Computed values

Zr₂SrBaO₆ in Pmm2 was studied in GGA-PBE (remark: doubtful: it includes the strain energy of another functional's geometry), where its formation enthalpy equals -3.25 eV per atom.
PbZrO3 in P4mm was studied in revTPSS, where its formation enthalpy equals -2.50 eV per atom.
Within PBE+U, VZnNaF₆ in P4₂nm is found to have a formation enthalpy of -2.99 eV per atom.
Within LDA, BiNbCl in R3m is found to have a formation enthalpy of -0.69 eV per atom.
Mg4Zn3O7 in R-3m was studied in GGA-PBE, where its formation enthalpy equals -2.11 eV per atom.
Within vdW-DF-C09, Sc2O3 in R-3c (remark: doubtful: it includes the strain energy of another functional's geometry) is found to have a formation enthalpy of -3.96 eV per atom. Measurements on Sc2O3 (C-type, Ia-3) find a formation enthalpy of -1906 kJ/mol.
Within PBE+U, MnCa₂F₆ in Cmce is found to have a formation enthalpy of -3.65 eV per atom.
Mo₂Nb₂Ge₃Si₅ in Amm2 was studied in AM05, where its formation enthalpy equals -0.49 eV per atom.